[GGA-PBEsol] Zr₂V₂W₃ (R3̄m, #166): room-temperature resistivity = 37.3 μΩ cm
[r²SCAN] Mg4LiAg2 (R-3m): room-temperature resistivity = 7.2 μΩ cm
[GGA-PBEsol] LaPd₂Sb (R3̄m, #166) (remark: doubtful): room-temperature resistivity = 27.6 μΩ cm
[r²SCAN] LaCd₂SnGe (I4mm, #107): room-temperature resistivity = 37.6 μΩ cm